First-principles data

| crystal | symmetry | method | remark | formation enthalpy [eV per atom] |
|---|---|---|---|---|
| intermetallic Ag₃Zn₃Al | P6₃/m | HSE06 | doubtful: it includes the strain energy of another functional's geometry | -0.06 |